## LaYOs4 (F-43m, #216), 1 + 1 superlattice
PBEsol results
E_form: -0.08 eV atom⁻¹

## Ba8PbGeP2 (P4/mmm, #123), 1 + 1 superlattice
r2SCAN results
volume: 42.0 Å^3/atom

## Lu6InPbC2 (P4/mmm, #123), 1 + 1 superlattice
r2SCAN results
volume: 21.6 Å^3/atom

## Ta2WTi (P4/mmm, #123)
r2SCAN+SOC results
E_form: 0.01 eV atom⁻¹